* methylated a-SiO₂ slab modeling SiOCH, bearing 2.8 Si-CH₃ groups and 1.4 OH groups per nm², bis(ethylcyclopentadienyl)ruthenium adsorbed on a full inhibitor layer of methanesulfonic acid (bound by MeSO3H + OH* → CH3SO3* + H2O; 0.7 per nm²), 1.45 nm² cell: transition-state theory on ωB97M-V//r²SCAN+rVV10 (remark: not checked against measurements; one patch of a glass that a learned potential made; the slab may have a lower form; with estimated vibrations) Arrhenius activation energy Ea,des for desorption of the intact molecule, T = 250 °C 0.64 eV, log10(k_des/s⁻¹) for molecular desorption at 150 °C 10.6, log10(k_des/s⁻¹) for molecular desorption at 250 °C 12.0, log10(k_des/s⁻¹) for molecular desorption at 350 °C 13.0